DFT results

| formula | symmetry | method | energy relative to the P63mc (form 1) structure [meV/atom] |
|---|---|---|---|
| zinc sulfide | P6₃/mmc | PET-OMat-S (machine-learned potential) | 343.6 |